Simulation summary

[PBE] AsO₆PbTa [P312, #149]: C13 = 53.93 GPa, C33 = 108.3 GPa, C44 = 34.87 GPa, Poisson's ratio (Hill) = 0.316, aggregate compressional wave velocity VP = 4.675 km/s, vt (polycrystal) = 2.427 km/s
[HSEsol] CuGaS2 [Pmm2] (remark: doubtful: it includes the strain energy of another functional's geometry): relative energy vs. I-42d ordering = 11.62 meV atom⁻¹
[PBE] gold(III) selenide [Fdd2, #43]: formation energy per atom = 0.11 eV per atom
[PBEsol] Al₂GaInN₄ [P-42m, #111], uniaxial strain ∥ [001]: +0.8%: V/N = 11.9 Å^3/atom
[r²SCAN] iron(III) tantalate [Cmmm, #65] (remark: not the ground state): density = 7.460 g/cm³, nearest-neighbor distance averaged over all atoms = 1.986 Å, unit-cell parameter a = 6.542 Å, lattice parameter b = 6.704 Å, lattice parameter c = 3.053 Å, d_min(Fe–any atom) = 2.006 Å
[PW91] CaMgN₄Ta₂ [I-4m2, #119]: electronic density of states near the Fermi level (within about 0.2 eV) = 0.283 states/eV per atom
[PET-OMAD-S+D3(BJ) (machine-learned potential)] AlGaO₃ [R32, #155], uniaxial strain ∥ [0001]: +3.6%: V/N = 9.2 Å^3/atom
[r2SCAN+D3(BJ)] ordered GaSe₀.₅S₀.₅ [P6₃mc, #186]: unit-cell parameter a = 3.666 Å, lattice parameter c = 15.79 Å, density = 4.527 g/cm³, nearest-neighbor distance averaged over all atoms = 2.392 Å, shortest center-to-vertex distance in the Ga coordination polyhedron = 2.355 Å, distance from gallium to the furthest atom in its first coordination sphere = 2.431 Å
[HSE06@PBE] GeSb₂SeTe₃, 2D sheet, +0.5% in-plane biaxial strain: calculated smallest valence-to-conduction band gap at the same k-point = 0.755 eV
[PBE] AsKMg [P4/nmm, #129]: V/N = 27.5 Å^3/atom
[LDA] CrN₂Nb [P3m1, #156]: electronic density of states near the Fermi level (within about 0.2 eV) = 0.609 states/eV per atom, ⟨vF⟩ = 2.971 10⁵ m/s, spin polarisation near the Fermi level = -12.31 %, highest spin moment of any atom = 1.365 μB
[r²SCAN] cobalt orthogermanate [Fd-3m, #227]: formation energy per atom = -1.46 eV per atom
[PBE+D3(BJ)] ReS₄W [Pm, #6], uniaxial strain ∥ [100]: +1.5%: unit-cell parameter a = 5.536 Å, lattice parameter b = 3.118 Å, lattice parameter c = 6.276 Å, density = 7.980 g/cm³, nearest-neighbor distance averaged over all atoms = 2.393 Å, shortest center-to-vertex distance in the Re coordination polyhedron = 2.379 Å
[GW (G0W0@PBE)] AlIn₂N₃ [P-3m1, #164], at the lattice parameters of AlSc₂N₃: calculated smallest valence-to-conduction band gap at the same k-point = 2.620 eV
[SevenNet-l3i5 (machine-learned potential)] AgHf₂ [I4/mmm, #139]: V/N = 20.8 Å^3/atom
[r²SCAN] Co₂Fe₃Ni [P4/mmm, #123] (remark: doubtful: it includes the strain energy of another functional's geometry): formation energy per atom = -0.13 eV per atom